Simulation summary

Task: estimate the HSE06+D3(BJ) result for a dangling bond on an O atom bonded to two Hf, near the interface between amorphous HfO₂ and 1L WS₂ (at a depth of 1.5 Å in amorphous HfO₂ from interface 2) (remark: one site in one model; shallow levels aren't counted).
Answer: stable charge with the Fermi level at the VBM of monolayer WS2 1 e and stable charge with the Fermi level at the CBM of monolayer WS2 -1 e